Computed values

Compound  Case  Functional  Remark  Mole fraction in the saturated vapor at a total pressure of 1 Torr
gaseous Cd2(C12H28NP2Se2)2(Me)2 in the saturated vapor over solid Cd2(C12H28NP2Se2)2(Me)2 (C12H28NP2Se2 has SMILES CC(C)P(=[Se])(N=P([Se-])(C(C)C)C(C)C)C(C)C)  molecular solid, space group: P-1, formula units per primitive cell: 1  r²SCAN-D4//rev-vdW-DF2  the same calculation in rev-vdW-DF2 missed its lab check on differences between like compounds; melting and decomposition are ignored; this method overstates metal-organics' vapor pressures, on average over tenfold  4.3e-07